Computed values

Calculations on a Zn atom (bonded to 5 O; 3.50 Å from the defect) at an O vacancy holding one H (charge +1; as H on metal; the missing O was bonded to 2 In, 1 Ga and 1 Zn; nearest metals Ga at 1.8 Å, In at 2.2 Å, In at 2.6 Å, Zn at 3.6 Å and Zn at 3.7 Å) in low-density non-crystalline InGaZnO₄ (mass density 5.53 g/cm³) with DFT (r2SCAN) (remark: not checked against measurements; a learned potential made the glass; includes a lasting rearrangement of the glass; without the cell's charged background, about 0.2 eV higher per unit of positive charge; with the core hole its sign may differ) yield an initial-state contribution to the Zn 1s binding energy shift from the average over Zn atoms in the defect-free film of -0.84 eV and a defect-induced initial-state shift in the Zn 1s binding energy of the same atom of -0.30 eV.